Calculated properties

OH adsorbed on Rh(111) precovered with 6.0 O per nm², 1.01 nm² cell / rev-vdW-DF2 / shortest adsorbate-to-substrate O–Rh bond distance 2.07 Å / intra-adsorbate O–H bond length 0.98 Å